- GeNb₃S₆ (space group No. 167): r2SCAN+rVV10 mass density 4.63 g/cm³, ΔE vs. competing phases -9 meV/atom, atomisation energy per atom 5.42 eV/atom, total density of states (TDOS) at EF 0.29 per eV per atom [experimental value: GeNb3S6 (2H-NbS2 superstructure, hexagonal): density = 4.64 g/cm³ (calculated from lattice parameters, X-ray)]
- Sr₃Sb₂O (space group No. 189): r2SCAN meta-GGA (remark: without spin-orbit coupling) calculated energy band gap 0.00 eV
- AgHF₂ (space group No. 205): HSE06 hybrid DFT calculated lowest direct bandgap 3.40 eV, calculated SOC-corrected band gap 3.26 eV
- BaSc4RuIr3 (space group P4/nmm): r2SCAN meta-GGA mass density 8.97 g/cm³, atomisation energy per atom 5.93 eV/atom, total density of states (TDOS) at EF 0.397 per eV per atom